DFT results

compound  symmetry  system  theory  work function [eV]
(112) tetragonal Pd5Au2Sn surface  I4/mmm  -  r²SCAN  4.88
(100) orthorhombic MnCoAs surface  Pnma  -  r²SCAN  3.71
orthorhombic ZrP2 (zirconium diphosphide)  Pnma  (111) face  r²SCAN  4.27
(221) B2 MgAu surface  Pm-3m  -  r²SCAN  3.91
Sc2GeN  P63/mmc  (21-30) surface  r²SCAN+rVV10  2.97
(111) tetragonal Fe3Au surface  P4/mmm  -  r²SCAN  4.35
(111) tetragonal ThHg2Sn surface  P4/mmm  -  r²SCAN  3.82
(221) orthorhombic Fe3Co5 surface  Cmmm  -  r²SCAN  4.87